First-principles data

orthorhombic lithium aluminium hydride (LiAlH4) in P21212; r²SCAN; mass that the first step gives off as H2 5.31 %
tetragonal H6Pd2Sc5 in I4/mmm; r²SCAN; mass that the first step gives off as H2 0.91 %
orthorhombic H5PdY3 in Pmmm; r²SCAN; mass that the first step gives off as H2 0.12 %
Cs2Mg3H8 in C2/m; r²SCAN; mass that the first step gives off as H2 0.58 %
LaYH4 in R-3m; r²SCAN; mass that the first step gives off as H2 0.87 %
MgBe2H6 in C2/c, species: H2, start: crystal; r²SCANh; mass that the first step gives off as H2 8.33 %